Calculated properties

Formula; System; Method; Remark; Result
amorphous Ga-Zn mixed oxide with a molar Ga-to-Zn ratio of 5:1; "Ga atom (neighbours O at 1.87, 1.89 and 1.94 Å; H at 1.54 Å; nearest metal Ga at 3.04 Å; 1.54 Å from the defect) at an O vacancy with one H 2.0 Å away (charge -1; as H on metal; the missing O was bonded to 3 Ga; the metals nearest to the vacant site are Ga at 1.2 Å, Ga at 1.5 Å, Ga at 2.9 Å, Ga at 3.3 Å and Ga at 3.5 Å)"; LAK ΔSCF on r²SCAN geometries; "not checked against measurements; a learned potential made the glass; metals trap two of the electrons; includes a lasting rearrangement of the glass; without the cell's charged background, about 0.2 eV higher per unit of positive charge"; core-level Ga 2p binding-energy shift (relative to its element's mean in the defect-free film) -0.07 eV
amorphous Ga-Zn mixed oxide with a molar Ga-to-Zn ratio of 1:1; "Ga atom (with a share of the trapped electrons; neighbours O at 1.89, 1.92 and 1.96 Å; nearest metal Ga at 2.63 Å; 1.49 Å from the defect) at an O vacancy (charge 0; the missing O was bonded to 2 Ga and 1 Zn; nearest metals Ga at 1.5 Å, Ga at 1.6 Å, Zn at 2.3 Å, Zn at 3.3 Å and Ga at 3.6 Å)"; r²SCAN ΔSCF; "not checked against measurements; a learned potential made the glass"; core-level Ga 2p binding-energy shift (relative to its element's mean in the defect-free film) -0.04 eV
SiO2 on polar GaN surfaces; "Ga atom (bonded to 3 O at 1.77 to 1.95 Å and 1 N at 1.95 Å; 2.4 Å from the defect's centre; 1.2 Å into the amorphous SiO2 from the interface at the N face (000-1) of GaN) at interstitial H (charge +1; 3.4 Å into the amorphous SiO2 from the interface at the N face (000-1) of GaN) in a stack"; HSE06 ΔSCF; "atoms' shifts narrowly missed their lab check; one small model of the interface; includes this model's interface dipole"; core-level Ga 2p binding-energy shift (relative to the mean line inside the GaN without the defect) 1.23 eV
a-HfO2 on a-InGaZn4O7; "Ga atom (bonded to 3 O at 1.86 to 1.92 Å and 1 N at 1.87 Å; bonded to the added N; 0.6 Å into the amorphous InGaZn4O7 from the interface) at an O vacancy with added N (charge -1; 0.9 Å into the amorphous InGaZn4O7 from the interface) in a stack"; HSE06 ΔSCF; "atoms' shifts narrowly missed their lab check; one small model of the interface"; core-level Ga 2p binding-energy shift (relative to the same atom without the defect) -0.50 eV
amorphous In-Ga mixed oxide with a molar In-to-Ga ratio of 1:5; "Ga atom (with a share of the trapped electrons; neighbours O at 1.87, 1.91 and 1.94 Å; nearest metal Ga at 2.47 Å; 1.45 Å from the defect) at an O vacancy (charge 0; the missing O was bonded to 3 Ga; nearest metals Ga at 1.4 Å, Ga at 1.7 Å, Ga at 2.1 Å, Ga at 3.1 Å and Ga at 3.6 Å)"; HSE06 ΔSCF on r²SCAN geometries; "not checked against measurements; a learned potential made the glass"; core-level Ga 2p binding-energy shift (relative to its element's mean in the defect-free film) -0.04 eV
amorphous-phase Ga2O3; "Ga atom (neighbours O at 1.82, 1.82, 1.85, 2.10 and 2.19 Å; nearest metal Ga at 2.94 Å; 2.52 Å from the defect) at interstitial H (charge +1; as a hydroxyl; nearest metals Ga at 2.5 Å, Ga at 2.5 Å, Ga at 2.6 Å, Ga at 2.8 Å and Ga at 2.8 Å)"; r²SCAN ΔSCF; "not checked against measurements; a learned potential made the glass; without the cell's charged background, about 0.2 eV higher per unit of positive charge"; core-level Ga 2p binding-energy shift (relative to its element's mean in the defect-free film) 0.11 eV
3C-GaP; vacancy–Mg complex (VGa–MgGa), charge -2, atom: Ga with 4 P at 2.35 to 2.66 Å, 3.6 Å from the defect; PBEsol ΔSCF on r²SCAN geometries; "such values missed their lab check, which had only other elements; one k-point can split like atoms by about 0.3 eV"; core-level Ga 2p binding-energy shift (relative to the perfect crystal) -0.24 eV
amorphous In-Ga-Zn oxide (In:Ga:Zn = 1:4:1); "Ga atom (neighbours O at 1.81, 1.81 and 1.84 Å; H at 1.57 Å; nearest metal Ga at 3.01 Å; 1.57 Å from the defect) at interstitial H (charge -1; as H on metal; nearest metals Ga at 1.6 Å, Ga at 1.8 Å, Zn at 2.8 Å, Ga at 3.1 Å and In at 3.2 Å)"; HSE06 ΔSCF on r²SCAN geometries; "not checked against measurements; a learned potential made the glass; usually not the lowest form at this charge; without the cell's charged background, about 0.2 eV higher per unit of positive charge"; core-level Ga 2p binding-energy shift (relative to its element's mean in the defect-free film) -0.36 eV
Al0.25Ga0.75N/GaN(0001) with the Al0.25Ga0.75N coherently strained to the substrate; "Ga atom (bonded to 3 N at 1.93 to 1.94 Å; 2.0 Å from the defect's centre; 1.0 Å into the GaN from the interface at the Ga face (0001) of GaN) at an N vacancy (charge +1; 1.6 Å into the GaN from the interface at the Ga face (0001) of GaN) in a stack"; r²SCAN ΔSCF on HSE06 geometries; "atoms' shifts narrowly missed their lab check; one small model of the interface; the alloy is an ordered stand-in"; core-level Ga 2p binding-energy shift (relative to the mean line inside the GaN without the defect) 0.59 eV
alpha-GaN; W interstitial (W(i)), charge 0, atom: Ga with 3 N at 1.90 to 2.43 Å and 1 W at 2.31 Å, 2.3 Å from the defect; HSE06 ΔSCF on r²SCAN geometries; "such values missed their lab check, which had only other elements; metastable, as the same atoms form a lower defect"; core-level Ga 2p binding-energy shift (relative to the perfect crystal) -0.49 eV
amorphous In-Ga-Zn oxide (In:Ga:Zn = 1:2:1); "Ga atom (neighbours O at 1.83, 1.90 and 1.93 Å; H at 1.54 Å; nearest metal Zn at 2.82 Å; 1.54 Å from the defect) at an O vacancy holding one H (charge +1; as H on metal; the missing O was bonded to 1 In and 2 Ga; nearest metals Ga at 1.7 Å, In at 2.7 Å, Ga at 2.9 Å, Ga at 3.0 Å and Zn at 3.1 Å)"; LAK ΔSCF on r²SCAN geometries; "not checked against measurements; a learned potential made the glass; without the cell's charged background, about 0.2 eV higher per unit of positive charge"; core-level Ga 2p binding-energy shift (relative to its element's mean in the defect-free film) -0.13 eV
amorphous Ga-Zn mixed oxide with a molar Ga-to-Zn ratio of 2:1; "Ga atom (with a share of the trapped electrons; neighbours O at 1.86, 1.88 and 2.03 Å; nearest metal Ga at 2.55 Å; 1.73 Å from the defect) at an O vacancy holding one H (charge -1; as H on metal; the missing O was bonded to 3 Ga; nearest metals Ga at 1.6 Å, Ga at 1.7 Å, Ga at 2.2 Å, Zn at 3.3 Å and Ga at 3.5 Å)"; LAK ΔSCF on r²SCAN geometries; "not checked against measurements; a learned potential made the glass; metals trap two of the electrons; without the cell's charged background, about 0.2 eV higher per unit of positive charge"; core-level Ga 2p binding-energy shift (relative to its element's mean in the defect-free film) -0.46 eV